Computed values

r²SCAN run on Y3Ir4Sn4 [Immm, orthorhombic] finished: interband part of Im ε(ω) at a photon energy of 0.5 eV = 60, interband part of Im ε(ω) at a photon energy of 0.75 eV = 41, interband part of Im ε(ω) at a photon energy of 1 eV = 31, interband part of Im ε(ω) at a photon energy of 1.25 eV = 23, interband part of Im ε(ω) at a photon energy of 1.5 eV = 15, interband part of Im ε(ω) at a photon energy of 2 eV = 13
r²SCAN run on Sc4P3S [Cmmm, orthorhombic] finished: interband part of Im ε(ω) at a photon energy of 0.5 eV = 2.3, interband part of Im ε(ω) at a photon energy of 0.75 eV = 0.70, interband part of Im ε(ω) at a photon energy of 1 eV = 1.7, interband part of Im ε(ω) at a photon energy of 1.25 eV = 3.9, interband part of Im ε(ω) at a photon energy of 1.5 eV = 6.8, interband part of Im ε(ω) at a photon energy of 2 eV = 7.8
r²SCAN run on Ca3ZnAl3Si2 [P-62m] finished: interband part of Im ε(ω) at a photon energy of 3 eV = 18, interband part of Im ε(ω) at a photon energy of 5 eV = 5.4
r2SCAN+rVV10 run on Zr3Se2 [I4/mmm] finished: interband part of Im ε(ω) at a photon energy of 3 eV = 9.1, interband part of Im ε(ω) at a photon energy of 5 eV = 12
r²SCAN run on ordered VW0.5Mo0.5 [P4/mmm, tetragonal] finished: interband part of Im ε(ω) at a photon energy of 3 eV = 21, interband part of Im ε(ω) at a photon energy of 5 eV = 20
r²SCAN run on La2RhAgC [P4/mmm] finished: interband part of Im ε(ω) at a photon energy of 0.5 eV = 38, interband part of Im ε(ω) at a photon energy of 0.75 eV = 21, interband part of Im ε(ω) at a photon energy of 1 eV = 19, interband part of Im ε(ω) at a photon energy of 1.25 eV = 18, interband part of Im ε(ω) at a photon energy of 1.5 eV = 19, interband part of Im ε(ω) at a photon energy of 2 eV = 18
r²SCAN run on Yb4Ni6Al23 [C2/m, monoclinic] finished: interband part of Im ε(ω) at a photon energy of 0.5 eV = 87, interband part of Im ε(ω) at a photon energy of 0.75 eV = 58, interband part of Im ε(ω) at a photon energy of 1 eV = 41, interband part of Im ε(ω) at a photon energy of 1.25 eV = 32, interband part of Im ε(ω) at a photon energy of 1.5 eV = 31, interband part of Im ε(ω) at a photon energy of 2 eV = 25
r²SCAN run on Ti2WZn [P4/mmm] finished: interband part of Im ε(ω) at a photon energy of 0.5 eV = 72, interband part of Im ε(ω) at a photon energy of 0.75 eV = 34, interband part of Im ε(ω) at a photon energy of 1 eV = 27, interband part of Im ε(ω) at a photon energy of 1.25 eV = 27, interband part of Im ε(ω) at a photon energy of 1.5 eV = 28, interband part of Im ε(ω) at a photon energy of 2 eV = 28